DD-r2SCANH gives CaC2 (P-1) a DD-r2SCANH minimum direct gap minus fundamental gap of 0.50 eV. DD-r2SCANH gives anti-Ruddlesden-Popper Ca4P2O a DD-r2SCANH minimum direct gap minus fundamental gap of 0.25 eV.